Calculated properties

With HSE06 on r2SCAN+rVV10 geometries, we obtain for tetragonal (P42/nmc) ZrO2 with La on 6.25% of the cation sites and H on 3.12% of the anion sites (stress-free, one quasi-random Zr30La2O62H2 cell) (remark: the same calculation in r2SCAN+rVV10 missed its lab check) an energy difference from the polar Pca2_1 phase, E − E(Pca2_1) of 27.3 meV per formula unit.
Calculations on HfO₂ in its antipolar Pbca polymorph with 6.25% of the cation sites occupied by Y, 1.56% O vacancies for compensation and a layered dopant arrangement filling adjacent cation planes in turn normal to the polar phase's c direction (Hf₃₀Y₂O₆₃ supercell, cell shape and volume relaxed to zero stress) with HSE06 on r2SCAN+rVV10 geometries (remark: not checked against measurements) yield an energy difference from the polar Pca2_1 phase, E − E(Pca2_1) of -12.5 meV per formula unit.
Calculations on tetragonal (P42/nmc) HfO₂ doped with Sr on 3.12% of the cation sites, with compensating vacancies on 1.56% and uncompensated vacancies on 3.12% of the O sites (σ = 0, single SQS configuration, Hf₃₁SrO₆₁) with DFT-LDA (remark: the same calculation in r2SCAN+rVV10 missed its lab check; the tetragonal cell is distorted, and is tetragonal only on average) yield an energy difference from the polar Pca2_1 phase, E − E(Pca2_1) of 30.0 meV per formula unit.
With r2SCAN+rVV10, we obtain for Si-doped m-Hf₀.₅Zr₀.₅O₂ (space group P21/c), 3.12 cat.% Si, with uncompensated O vacancies at 3.12% of O sites (σ = 0, single SQS configuration, Zr₁₆Hf₁₅SiO₆₂) (remark: not checked against measurements) an energy difference from the polar Pca2_1 phase, E − E(Pca2_1) of -19.6 meV per formula unit.
Calculations on antipolar orthorhombic (Pbca) ZrO2 with Tm on 6.25% of the cation sites and compensating vacancies on 1.56% of the O sites (stress-free, one quasi-random Zr30Tm2O63 cell) with HSE06 on r2SCAN+rVV10 geometries (remark: not checked against measurements) yield an energy difference from the polar Pca2_1 phase, E − E(Pca2_1) of -3.2 meV per formula unit.
Calculations on the antipolar Pbca polymorph of ZrO₂ containing 6.25% niobium in its cation sublattice and 3.12% nitrogen in its anion sublattice (σ = 0, single SQS configuration, Zr₃₀Nb₂O₆₂N₂) with r2SCAN meta-GGA (remark: not checked against measurements) yield an energy difference from the polar Pca2_1 phase, E − E(Pca2_1) of -5.6 meV per formula unit.
Calculations on antipolar orthorhombic (Pbca) Hf0.5Zr0.5O2 with Se on 6.25% of the anion sites (σ = 0, single SQS configuration, Hf₁₆Zr₁₆O₆₀Se₄) with GGA-PBEsol (remark: not checked against measurements; the antipolar phase is strongly distorted) yield an energy difference from the polar Pca2_1 phase, E − E(Pca2_1) of -21.2 meV per formula unit.
Calculations on monoclinic HfO₂, space group P21/c, with Al on 6.25% and V on 6.25% of cation sites (σ = 0, single SQS configuration, Hf₂₈Al₂V₂O₆₄) with HSE06 on r2SCAN+rVV10 geometries (remark: not checked against measurements) yield an energy difference from the polar Pca2_1 phase, E − E(Pca2_1) of -56.6 meV per formula unit.
With r2SCAN meta-GGA, we obtain for monoclinic ZrO₂, space group P21/c, with La on 9.38% and V on 9.38% of cation sites (σ = 0, single SQS configuration, Zr₂₆La₃V₃O₆₄) (remark: not checked against measurements; the polar phase is strongly distorted) an energy difference from the polar Pca2_1 phase, E − E(Pca2_1) of 9.4 meV per formula unit.
With r2SCAN+rVV10, we obtain for Hf₀.₇₅Zr₀.₂₅O₂ (Pbcn, SG 60) with calcium at 3.12% of cation sites, charge neutrality being kept by oxygen vacancies at 1.56% of oxygen sites (σ = 0, single SQS configuration, Hf₂₃Zr₈CaO₆₃) (remark: not checked against measurements) an energy difference from the polar Pca2_1 phase, E − E(Pca2_1) of 94.9 meV per formula unit.
Calculations on the antipolar Pbca polymorph of Hf₀.₅Zr₀.₅O₂ co-substituted with lanthanum (6.25% of metal sites) and cerium (3.12% of metal sites) and compensated by oxygen vacancies (1.56% of oxygen sites) (σ = 0, single SQS configuration, Zr₁₅Hf₁₄La₂CeO₆₃) with HSE06 on r2SCAN+rVV10 geometries (remark: not checked against measurements) yield an energy difference from the polar Pca2_1 phase, E − E(Pca2_1) of -1.9 meV per formula unit.
Calculations on Hf₀.₅Zr₀.₅O₂ in the orthorhombic Pbcn structure with 3.12% Zn and 3.12% W substitution on the cation sublattice (σ = 0, single SQS configuration, Hf₁₅Zr₁₅ZnWO₆₄) with r2SCAN meta-GGA (remark: not checked against measurements) yield an energy difference from the polar Pca2_1 phase, E − E(Pca2_1) of 26.7 meV per formula unit.
With HSE06 on r2SCAN+rVV10 geometries, we obtain for tetragonal (P42/nmc) ZrO₂ doped with La on 6.25% of the cation sites, with compensating vacancies on 1.56% and uncompensated vacancies on 3.12% of the O sites (σ = 0, single SQS configuration, Zr₃₀La₂O₆₁) (remark: the same calculation in r2SCAN+rVV10 missed its lab check) an energy difference from the polar Pca2_1 phase, E − E(Pca2_1) of -12.8 meV per formula unit.
With GGA-PBEsol, we obtain for La,F-codoped monoclinic Hf₀.₅Zr₀.₅O₂ (P21/c) with La on 3.12% of cation sites and F on 1.56% of anion sites (σ = 0, single SQS configuration, Zr₁₆Hf₁₅LaO₆₃F) (remark: not checked against measurements) an energy difference from the polar Pca2_1 phase, E − E(Pca2_1) of -48.5 meV per formula unit.
Calculations on non-polar orthorhombic (Pbcn) HfO2 with La on 12.5% of the cation sites and compensating vacancies on 3.12% of the O sites, with the dopants filling adjacent cation planes in turn, normal to the polar phase's c axis (Hf₂₈La₄O₆₂ supercell, cell shape and volume relaxed to zero stress) with HSE06 on r2SCAN+rVV10 geometries (remark: not checked against measurements; the polar phase is strongly distorted) yield an energy difference from the polar Pca2_1 phase, E − E(Pca2_1) of 34.6 meV per formula unit.
With GGA-PBEsol, we obtain for monoclinic (P21/c) Hf0.5Zr0.5O2 with Sc on 12.5% of the cation sites and W on 6.25% of the cation sites (stress-free, one quasi-random Hf13Zr13Sc4W2O64 cell) (remark: not checked against measurements) an energy difference from the polar Pca2_1 phase, E − E(Pca2_1) of -63.5 meV per formula unit.